## tetragonal tantalum nitride (Ta4N5) (No. 87), B(N) (5-fold site), 1 of 20 replaced
DFT-r2SCAN results
substitution energy E_sub: 2.13 eV

## cubic rhodium tin antimonide (Rh6SnSb) (No. 225), In(Sn), 1 of 4 replaced
PET-OMat-S (machine-learned potential) results
substitution energy E_sub: 0.57 eV

## trigonal intermetallic Ni5Cu3In4 (No. 156), Pb(In) (next to 3 Cu, 3 In and 8 Ni), 1 of 12 replaced
DFT-r2SCAN results
substitution energy E_sub: 1.06 eV

## HfZr4CN4 (I4mm), As substituting for N (site 2 of 4), 1 in 20
SevenNet-0 (machine-learned potential) results
substitution energy E_sub: 3.92 eV

## Bi2Ge3O9 (P63/m), Ni substituting for Ge, 1 in 6
DFT-HSE06 results
substitution energy E_sub: 4.81 eV

## La5Ru3Al2 (I213), Mn substituting for Ru, 1 in 12
PET-OMat-S (machine-learned potential) results
substitution energy E_sub: 1.37 eV

## cubic indium nitride, Se(N), 1 of 16 replaced
DFT-HSE06 results
remark: doubtful: it includes the strain energy of another functional's geometry
substitution energy E_sub: 0.05 eV

## triclinic titanium oxide (Ti8O15) (No. 2), N(O) (site 14 of 15), 1 of 30 replaced
SevenNet-0 (machine-learned potential) results
substitution energy E_sub: 2.72 eV